Calculated properties

PBEsol on r²SCAN+rVV10 geometries predicts that TiO2 (rutile, 16 f.u.) with B-for-Ti substitution (×3) and interstitial B (×1) (lowest arrangement found, stress-free, space group P1, the ideal rutile cell's axes a ≤ b) (remark: this method missed its lab check; the rutile cell can't hold a distortion that may lower it) has a high-frequency dielectric constant along a of 6.13, an ε^∞_bb of 6.25 and an ε_∞ along c of 6.81.